Simulation summary

a free-standing (011) film of 8 cation layers cut from antipolar orthorhombic (Pbca) Hf0.5Zr0.5O2 (indexed on a 10.0 × 5.2 × 5.1 Å cell, Hf and Zr in alternate planes, with 6 H2O taken up on each face per 73 Å² cell) was studied in r2SCAN on r2SCAN+rVV10 geometries (remark: the same calculation in r2SCAN+rVV10 missed its lab check), where its surface energy (mean of both faces, relative to the crystal and free H2O at 0 K) equals -0.17 J/m² and its energy change from the bare film (per H2O taken up, negative if favorable) equals -1.500 eV. Within one-shot HSE06 on r2SCAN+rVV10 orbitals and geometries, a free-standing (211) slab of antipolar orthorhombic (Pbca) ZrO$_2$ with 5 cation layers (planes indexed using lattice constants 10.1, 5.3, 5.1 Å, after adsorption of 3 HF on each face of the 91 Å² cell) (remark: not checked against measurements) is found to have a surface energy (mean of both faces, relative to the crystal and free HF at 0 K) of 0.21 J/m², an energy relative to the bulk monoclinic (P21/c) phase and free HF at 0 K of 113.6 meV per cation, an energy of the crystal that it was cut from relative to the bulk monoclinic (P21/c) phase of 54.5 meV per cation and an energy change from the bare film (per HF taken up, negative if favorable) of -1.779 eV. Within PBEsol on r2SCAN+rVV10 geometries, a vacuum-separated HfO$_2$ (111) slab containing 3 cation layers and constructed from the monoclinic structure (space group P21/c) (F substituted for O at 2 F per O, 4 O replaced per 49 Å² on each face) (remark: not checked against measurements) is found to have a surface energy (mean of both faces, relative to the crystal and free HF and H2O at 0 K) of -0.66 J/m², an energy relative to the bulk monoclinic (P21/c) phase and free HF and H2O at 0 K of -334.5 meV per cation and an energy change from the bare film (per O replaced by 2 F, taking up HF and giving off H2O, negative if favorable) of -1.551 eV. Within r2SCAN+rVV10, an unsupported orthorhombic GeO$_2$(001) film (α-PbO$_2$ type, Pbcn, 8 cation layers) (Miller indices referred to a 4.3 × 5.3 × 4.8 Å cell, clean surface) (remark: not checked against measurements) is found to have a surface energy (mean of both faces) of 1.73 J/m² and an energy relative to the bulk rutile (P42/mnm) phase of 408.3 meV per cation. Within r2SCAN+rVV10, a freestanding (110)-oriented film of rocksalt ZnO (Fm-3m, 10 cation layers thick) (2×2 in-plane cell, uptake of 5 H$_2$O per face per 51 Å²) (remark: this method missed its lab check) is found to have a surface energy (mean of both faces, relative to the crystal and free H2O at 0 K) of -0.46 J/m² and an energy change from the bare film (per H2O taken up, negative if favorable) of -1.587 eV. Within HSE06 on r2SCAN+rVV10 geometries, a free-standing fluorite (Fm-3m) CeO$_2$(100) slab with 4 cation layers (clean surface) (remark: not checked against measurements) is found to have a surface energy (mean of both faces) of 1.49 J/m², an energy relative to the bulk cubic (fluorite, Fm-3m) phase of 682.2 meV per cation and a magnitude of the difference between its faces' vacuum levels of 0.01 eV. Within LDA on r2SCAN+rVV10 geometries, a substrate-free brookite-type TiO$_2$ film ((111) orientation, 6 cation layers) (Miller indices referred to a 9.2 × 5.4 × 5.1 Å cell, clean surface) (remark: not checked against measurements) is found to have a surface energy (mean of both faces) of 1.11 J/m² and a magnitude of the difference between its faces' vacuum levels of 0.01 eV. Within r2SCAN+rVV10 on rescaled PBEsol geometries, platinum(553) in Fm$\bar{3}$m (unreconstructed (111) vicinal) (remark: not checked against measurements) is found to have a surface energy of 2.14 J/m². Experimentally, Pt (Fm-3m) has a mean surface energy of 2.28 J/m² (solid at melting point).